Computed values

AsGa3InSb3 (space group No. 25), +1.5% uniaxial strain along [100] by SOGGA (remark: without LO-TO splitting) => highest-frequency Γ mode without LO–TO splitting 237 cm-1
Mg2Ti3 (space group No. 166) by EAM (force field) => atomic volume 19.4 Å³/atom
Mg3O4Sr (space group No. 65) by DFT-r2SCAN => atomic volume 11.3 Å³/atom
InSb2Ti6 (space group No. 189) by DFT-PBEsol => electronic density of states near the Fermi level (within about 0.2 eV) 0.577 states/eV per atom, polycrystalline shear modulus in the Voigt-Reuss-Hill approximation 42.76 GPa, modulus of elasticity (Hill average) 114.7 GPa, C11 182.3 GPa, C12 110.0 GPa, C13 93.33 GPa
ZnPdCuSn (space group I-4m2) by MACE-MPA-0 (machine-learned potential) (remark: without LO-TO splitting) => highest-frequency Γ mode without LO–TO splitting 170 cm-1
ordered In0.4Ga0.6N (space group No. 119) by DFT-HSE06 => atomic volume 12.9 Å³/atom
CuMg2Pt5 (space group No. 139) by DFT-HSE06 (remark: doubtful: it includes the strain energy of another functional's geometry) => formation energy per atom -0.67 eV per atom
LiLuSTe (space group No. 156) by DFT-PBEsol (remark: without LO-TO splitting) => highest-frequency Γ mode without LO–TO splitting 390 cm-1
GePb (space group No. 156) by DFT-r2SCAN => D_calc 7.678 g/cm3, average nearest-neighbor distance 2.655 Å, lattice constant a 3.871 Å, lattice parameter c 13.99 Å, average nearest-neighbor distance at the 4-coordinate Pb site 3.303 Å
Al2InIr3Ru3Zr3 (space group No. 44) by DFT-r2SCAN => mean bond length at the In site for 8-fold coordination 2.799 Å
B2Y (space group No. 63) by DFT-HSE06 => electronic density of states near the Fermi level (within about 0.2 eV) 0.283 states/eV per atom
F6KLiPt (space group No. 149) by DFT-PBEsol (remark: doubtful) => electron effective mass m* 6.98 m_e
AgRhS2 (space group No. 156) by SOGGA => calculated direct band gap 0.750 eV
CdP2Si (space group No. 122) by DFT (LDA) (remark: doubtful: it includes the strain energy of another functional's geometry) => formation energy per atom -0.20 eV per atom; vs experimental value: formation enthalpy -108.8 kJ/mol, or -0.2819 eV/atom
CaGeRu2Si (space group No. 107) by DFT-PBEsol => K_0 123 GPa
CaO6PbTi2 (space group No. 25) by DFT-PBEsol (remark: without LO-TO splitting) => highest-frequency Γ mode without LO–TO splitting 749 cm-1
AsLaORu (space group No. 129) by DFT-HSE06 => electronic density of states near the Fermi level (within about 0.2 eV) 0.159 states/eV per atom
AgAu2Zn (space group No. 123) by DFT-PBEsol => atomic volume 16.1 Å³/atom
LiNa2RbSSe (space group No. 44) by MACE-MPA-0 (machine-learned potential) => formation energy per atom -0.96 eV per atom
AuInSn2 (space group No. 139) by r2SCAN+D3(BJ)-ATM => electronic density of states near the Fermi level (within about 0.2 eV) 0.381 states/eV per atom
Ba2SSeTe2 (space group No. 1), -2.4% biaxial strain in the (001) plane by DFT-PBEsol => atomic volume 34.2 Å³/atom
Bi2GeO5 (space group No. 36), +3% biaxial strain in the (001) plane by DFT-PBEsol => ΔE vs. the undeformed cell 13.83 meV atom⁻¹, average in-plane stress (tensile positive) 4.799 GPa
Al2Co2Ti (space group No. 139) by optB86b-vdW => atomic volume 13.2 Å³/atom
N2NbV (space group No. 26) by SevenNet-0 (machine-learned potential) => polycrystalline shear modulus in the Voigt-Reuss-Hill approximation 104.5 GPa, modulus of elasticity (Hill average) 280.9 GPa, Poisson's ratio (Voigt–Reuss–Hill average) 0.344, v_L (polycrystal) 7.904 km s⁻¹, transverse acoustic velocity v_T in polycrystalline form 3.851 km s⁻¹, Debye temperature Θ_D from the average sound velocity 595.3 K
ZnIn2SiO6 (space group R-3) by vdW-DF => calculated direct band gap 2.058 eV
ordered Ga0.2Al0.8N (space group No. 71), +1.5% uniaxial strain along [010] by PET-OMat-S (machine-learned potential) => atomic volume 8.7 Å³/atom
CaCdCu4 (space group No. 216) by MACE-MPA-0 (machine-learned potential) => formation energy per atom -0.14 eV per atom
As4Ba3Pd (space group No. 71) by DFT-PBEsol => formation energy per atom -0.91 eV per atom
InO8Rh2ScZn2 (space group No. 12) by AM05 (remark: doubtful: it includes the strain energy of another functional's geometry) => mixing energy relative to ScZnRhO4 and InZnRhO4 in the Imma structure 3.611 meV atom⁻¹
Hf2GeSiO8 (space group C2/m) by DFT-HSE06 => calculated electronic band gap 3.34 eV
Ge2Pt6Si (space group No. 189) by DFT-PBEsol => C33 234.7 GPa, C44 80.93 GPa, Poisson's ratio (Voigt–Reuss–Hill average) 0.401, v_L (polycrystal) 4.096 km s⁻¹, transverse acoustic velocity v_T in polycrystalline form 1.662 km s⁻¹, Debye temperature Θ_D from the average sound velocity 227.8 K
Ru2Sc3Tl (space group No. 123) by DFT-HSE06 => lowest zone-centre optic mode frequency (negative when imaginary) 68.98 cm-1